First-principles data

| Compound | Space group | Functional | Theoretical density [g cm⁻³] | Energy above the convex hull of competing phases [meV per atom] |
|---|---|---|---|---|
| BeWCl$_{5}$ | C2/m | r²SCAN+U+rVV10 | 3.44 | 55 |